Calculations on CdZnP2S6 (C2) (+1% biaxial strain in the (001) plane) with PBE+D3(BJ) yield a longest distance from Zn to its first shell of neighbours of 2.579 Å and a strain normal to the (001) plane of -0.395 %.
Calculations on zinc metasilicate (#8) (-2% biaxial strain in the (001) plane) with PBEsol yield a longest distance from Zn to its first shell of neighbours of 2.204 Å and a strain normal to the (001) plane of 1.507 %.
Calculations on Mg3Zn5O8 (Cm) (-1.5% biaxial strain in the (100) plane) with PBEsol yield a longest distance from Zn to its first shell of neighbours of 1.981 Å and a strain normal to the (100) plane of 1.588 %.
Calculations on the sodium zinc oxide Na2Zn2O3 (#14) (-2.4% biaxial strain in the (100) plane) with r²SCAN yield a longest distance from Zn to its first shell of neighbours of 2.015 Å.
With PBE, we obtain for the barium zinc sulfide Ba2ZnS3 (#62) a longest distance from Zn to its first shell of neighbours of 2.480 Å.
With PBE, we obtain for ordered Mg0.5Zn0.5O (#8) (+1.5% uniaxial strain along [001]) a longest distance from Zn to its first shell of neighbours of 2.029 Å and a mean transverse strain of -0.499 %.
With r²SCAN, we obtain for Mg3ZnS4 (C2/m) (+1.2% biaxial strain in the (010) plane) a longest distance from Zn to its first shell of neighbours of 2.608 Å and a strain normal to the (010) plane of -0.651 %.
With PBEsol, we obtain for the magnesium zinc oxide MgZn2O3 (#36) (-2% uniaxial strain along [010]) a longest distance from Zn to its first shell of neighbours of 1.985 Å and a mean transverse strain of 0.722 %.
With LDA, we obtain for ZnSnO3 (C2/m) (-1.5% uniaxial strain along [001]) a longest distance from Zn to its first shell of neighbours of 1.979 Å and a mean transverse strain of 0.451 %.
Calculations on the magnesium cadmium zinc telluride MgCd2ZnTe4 (#6) (at 4.5 GPa) with r²SCAN yield a longest distance from Zn to its first shell of neighbours of 2.626 Å and a change in volume of -8.507 %.
With PBEsol, we obtain for ordered CaMg1.75Zn0.25 (#38) (+1% biaxial strain in the (001) plane) a longest distance from Zn to its first shell of neighbours of 3.592 Å and a strain normal to the (001) plane of -0.633 %.
With r²SCAN, we obtain for orthorhombic ZnSb (Pbca) (+2% uniaxial strain along [100]) a longest distance from Zn to its first shell of neighbours of 2.909 Å and a mean transverse strain of -0.490 %.
Calculations on Pb4Zn2SeTe5 (#6) (-2.4% biaxial strain in the (010) plane) with PBE yield a longest distance from Zn to its first shell of neighbours of 2.723 Å and a strain normal to the (010) plane of 1.368 %.
With PBEsol, we obtain for Zr4PtZn intermetallic (#12) (-1% biaxial strain in the (001) plane) a longest distance from Zn to its first shell of neighbours of 2.879 Å and a strain normal to the (001) plane of 0.945 %.
Calculations on the cadmium zinc oxide CdZn2O3 (#44) (+0.75% biaxial strain in the (100) plane) with PBE yield a longest distance from Zn to its first shell of neighbours of 2.021 Å and a strain normal to the (100) plane of -0.743 %.